When hexagonal AuCdSn2 in P-6m2 (75% unlike-species pairs, P-6m2 ordering) is calculated with GGA-PBE, the density of electronic states g(E) within roughly 0.4 eV on either side of the Fermi level is 0.444 states/eV per atom.
When orthorhombic NbMoS4 in Pmma (at 2 GPa) is calculated with r²SCAN (remark: doubtful), the density of electronic states g(E) within roughly 0.4 eV on either side of the Fermi level is 0.431 states/eV per atom.
We ran GGA-PBE on trigonal TiCo6Sn3Si3 in P3m1 and found that its density of electronic states g(E) within roughly 0.4 eV on either side of the Fermi level is 0.887 states/eV per atom, its electron spin polarization in an energy window around EF is -0.76 % and its max. atomic spin moment ms is 0.293 μB.
When TaNbC2 in Imma is calculated with rVV10, the density of electronic states g(E) within roughly 0.4 eV on either side of the Fermi level is 0.341 states/eV per atom.